1. RuSn2 (I4/mcm): r2SCAN permittivity at 633 nm (ε1) 1.8, permittivity at 633 nm (ε2) 8.4
2. ScMgAl2 (P4/mmm): r2SCAN bulk modulus 75 GPa
3. Ba$_2$HfS$_4$ (I4/mmm): r2SCAN+rVV10 mean Bader charge (Ba) 1.52 e, mean Bader charge (Hf) 2.24 e, mean Bader charge (S) -1.32 e
4. LaPtZn$_2$Al (Imm2): r2SCAN calculated band gap 0.00 eV